Fe$_2$Ni$_3$Pt$_4$ (C2/m), (100) slab, 7.8 Å thick film by PBEsol+DMFT => maximum long-time d-shell magnetic moment in the paramagnetic phase 2.961 μB, largest instantaneous d-shell magnetic moment 3.080 μB
Al$_4$NiRh$_5$ (P4/mmm), (110) slab, 4.2 Å thick film by PBEsol+DMFT => maximum long-time d-shell magnetic moment in the paramagnetic phase 0.521 μB, largest instantaneous d-shell magnetic moment 1.180 μB, quasiparticle mass renormalisation 1.536
CrGaPt$_6$ (P4/mmm) by PBEsol+DMFT => maximum long-time d-shell magnetic moment in the paramagnetic phase 3.503 μB, largest instantaneous d-shell magnetic moment 3.754 μB
1T-NbSe$_2$ by PBEsol+DMFT => maximum long-time d-shell magnetic moment in the paramagnetic phase 0.166 μB, largest instantaneous d-shell magnetic moment 1.707 μB
L12 Co$_3$Ta (Pm$\bar{3}$m), aluminum-on-cobalt substitution, on 1 of 24 sublattice sites by PBEsol+DMFT => maximum long-time d-shell magnetic moment in the paramagnetic phase 0.267 μB, largest instantaneous d-shell magnetic moment 1.449 μB
Ag$_2$MoPd$_9$ (P4/mmm), neutral palladium monovacancy (site 1 of 4), supercell size: 24 atoms by PBEsol+DMFT => maximum long-time d-shell magnetic moment in the paramagnetic phase 0.451 μB, largest instantaneous d-shell magnetic moment 1.923 μB
cubic perovskite F$_3$NiRb by PBEsol+DMFT => maximum long-time d-shell magnetic moment in the paramagnetic phase 1.933 μB, largest instantaneous d-shell magnetic moment 1.950 μB
Cu$_2$GeO$_4$ (C2/c), iron-on-germanium substitution, on 1 of 4 sublattice sites by PBEsol+DMFT => maximum long-time d-shell magnetic moment in the paramagnetic phase 4.206 μB, largest instantaneous d-shell magnetic moment 4.314 μB
Co$_4$Fe (P$\bar{3}$m1), ruthenium-on-iron substitution, with 16.7% ruthenium by PBEsol+DMFT => maximum long-time d-shell magnetic moment in the paramagnetic phase 1.667 μB, largest instantaneous d-shell magnetic moment 2.351 μB
Mn2Fe4GeGa (Amm2) by PBEsol+DMFT => maximum long-time d-shell magnetic moment in the paramagnetic phase 2.120 μB, largest instantaneous d-shell magnetic moment 2.724 μB
epsilon-InSe (P-6m2), Ti substituting for In (site 2 of 2), 1 in 16 by PBEsol+DMFT => maximum long-time d-shell magnetic moment in the paramagnetic phase 0.940 μB, largest instantaneous d-shell magnetic moment 1.599 μB
CrCsI$_3$ (Pbcn) by PBEsol+DMFT => maximum long-time d-shell magnetic moment in the paramagnetic phase 4.000 μB, largest instantaneous d-shell magnetic moment 4.072 μB